Computed values

We ran DFT-PBEsol on La2Ni2Si [No. 63] and found that its K0 is 67 GPa.
We ran DFT-PBEsol on the (211) facet of Cr3Si-type Mo3Al and found that its vacuum work function is 4.34 eV.